- amorphous 3:2:1 indium-gallium-zinc oxide, Ga atom (bonded to 4 O; 2.65 Å from the defect) at interstitial H (charge +1; as a hydroxyl; nearest metals In at 2.4 Å, In at 2.6 Å, Ga at 2.6 Å, Ga at 2.6 Å and Zn at 2.7 Å): HSE06 on r²SCAN geometries (remark: such values missed their lab check; a learned potential made the glass; the sign means little, as η is near 1) quadrupole coupling C_Q of ⁷¹Ga -13.5 MHz
- interstitial H at the (211) twin boundary in θ-CuAl2, 1.36 solute atoms per nm²: RPBE (remark: not checked against measurements; may include another fault beside the boundary) segregation energy from the same sort of site in bulk CuAl2 (negative if bound) (most stable site) -0.05 eV
- Σ51 (551)[1-10] symmetric tilt grain boundary in fcc Ir: LAK + Landauer transport (remark: the same calculation in r2SCAN missed its lab check) specific resistance 0.621 fΩ m², mean electron reflection probability 55.1 %, Landauer conductance per area 0.8863 ×10¹⁵ S/m²
- NiAl (space group Pm-3m), Ta on Al's site, rich limits set by the pure elements or spontaneous vacancies, ignoring other compounds: r2SCAN (remark: not checked against measurements) solution energy (Ni-rich, Ta from bulk Ta) 0.04 eV, solution energy (Al-rich, Ta from bulk Ta) 1.10 eV
- gaseous dichlorodioxomolybdenum (MoO2Cl2), Cl atom (bonded to Mo; one of 2 alike), isolated molecule: PBEsol ΔSCF on r²SCAN+rVV10 geometries (remark: its lab check passed, but lacked some of these elements) core-level Cl 2p3/2 binding energy (from the vacuum level, calibrated to one measured line) 206.57 eV, core-level Cl 2p3/2 binding-energy shift (relative to Cl bonded to H in gaseous HCl) -0.82 eV
- antipolar Pbca Hf0.5Zr0.5O2 (211) slab in vacuum (2 cation layers), indexed on a 10.0 × 5.2 × 5.1 Å cell, Hf and Zr in alternate planes, bare: r²SCAN+rVV10 (remark: not checked against measurements; it may have no barrier to the lower form; only metastable) effective coordination number in cation layer 1 (counted from the face with the higher vacuum level) 5.6, effective coordination number in cation layer 2 (counted from the face with the higher vacuum level) 5.7
- amorphous In-Zn oxide (In:Zn = 1:3), In atom (bonded to 6 O; 3.81 Å from the defect) at an O vacancy (charge +2; the missing O was bonded to 2 In and 2 Zn; nearest metals Zn at 1.8 Å, Zn at 2.4 Å, In at 2.6 Å, Zn at 2.6 Å and In at 2.7 Å): r2SCAN (remark: such values missed their lab check, which had only other elements; a learned potential made the glass) quadrupole coupling C_Q of ¹¹⁵In -113 MHz, field-gradient asymmetry η 0.20
- CNH(a) → CN(a) + H(a) on the Rh(111) facet: harmonic transition-state theory on RPBE//rev-vdW-DF2 log10 of the forward rate constant in s⁻¹ (200 °C) 1.9, log10 of the forward rate constant in s⁻¹ (300 °C) 3.9, log10 of the forward rate constant in s⁻¹ (400 °C) 5.2, log10 of the backward rate constant in s⁻¹ (300 °C, per site at unit coverages) 6.7
- ferroelectric lithium tantalate (space group R3c), H_O: r2SCAN distance from the H atom to its nearest neighbour, Ta (charge 0) 1.97 Å, displacement of the H atom from the lattice site (charge 0) 0.06 Å
- methyl-functionalized amorphous SiO2 (model of SiOCH) with 2.8 Si-CH3/nm² and 1.4 OH/nm², reaction O-H* + Ru(C6H6)(chd) → O-Ru(C6H6)(chd·H)* (Ru(C6H6)(chd) = (benzene)(1,3-cyclohexadiene)ruthenium) at a full inhibitor layer of bis(dimethylamino)dimethylsilane (bound by SiMe2(NMe2)2 + H* → SiC4H12N* + C2H7N; 0.7 per nm²), 1.45 nm² cell: optB88-vdW//r²SCAN+rVV10 (remark: not checked against measurements; a spectator ligand has slipped on or left its metal; one patch of a glass that a learned potential made; the slab may have a lower form) transition-state energy (relative to the separated reactants) 1.13 eV, activation barrier (from the adsorbed state) 2.02 eV, shift of the transition-state energy by the inhibitor (inhibited less uninhibited surface, each at its best site) 1.16 eV
- dimolybdenum carbide (space group Pbcn), migration of the Co interstitial, axes a < c < b: PBEsol on r²SCAN geometries (remark: not checked against measurements; a lower path may be missing) migration barrier (within the (010) plane) 1.11 eV, migration barrier (in all three dimensions) 1.36 eV, solution energy at the highest saddle (against bulk Co) 4.39 eV
- amorphous InGaZnO4, Zn atom (bonded to 4 O at 1.90 to 2.02 Å), defect-free, quenched sample 6: r²SCAN with semicore states (remark: such values missed their lab check; a learned potential made the glass) quadrupole coupling C_Q of ⁶⁷Zn 27.0 MHz